Computed values

Formula; Symmetry; System; Method; Formation energy of a 5 nm particle, from slabs that a learned potential relaxed and DFT didn't [eV per atom]
hexagonal GdSc3S6; P63/m, #176; -; r²SCAN, with faces that a learned potential relaxed and DFT didn't; -2.050
BiHfS3Cl; Pnma; -; r²SCAN+rVV10, with faces that a learned potential relaxed and DFT didn't; -1.203
cubic ordered InSb0.25P0.75; P-43m, #215; -; r²SCAN+rVV10, with faces that a learned potential relaxed and DFT didn't; -0.100
tetragonal ZnGa2SiAs4; I-42m, #121; -; r²SCAN, with faces that a learned potential relaxed and DFT didn't; -0.201
trigonal Zr3In2N2; P-3m1, #164; -; r²SCAN+rVV10, with faces that a learned potential relaxed and DFT didn't; -1.055
tetragonal NaZnSiO2(BO3); I4, #79; -; r²SCAN, with faces that a learned potential relaxed and DFT didn't; -2.257
triclinic Rb4BeNb2Te8; P-1, #2; -; r²SCAN+rVV10, with faces that a learned potential relaxed and DFT didn't; -0.722
tetragonal ScGeTe; P4/nmm, #129; -; r²SCAN+rVV10, with faces that a learned potential relaxed and DFT didn't; -0.781
hexagonal Fe10Ga4Te3; P63/m, #176; -; r²SCAN, with faces that a learned potential relaxed and DFT didn't; 0.097
hexagonal KZnF3; P63/mmc, #194; -; PBEsol, with faces that a learned potential relaxed and DFT didn't; -2.475
tetragonal TiSn2O4; P42/mbc, #135; -; PBEsol, with faces that a learned potential relaxed and DFT didn't; -2.021
cubic LiCu4Sn; F-43m, #216; face: (1 0 0); r²SCAN, with faces that a learned potential relaxed and DFT didn't; 0.051